DFT results

AsCuO₄ (C2/m) / r2SCAN+rVV10 and r2SCAN / strongest infrared line: 531 cm-1 / strongest infrared line's intensity: 1655 km/mol / total infrared intensity: 3923 km/mol / highest polar longitudinal frequency: 753 cm-1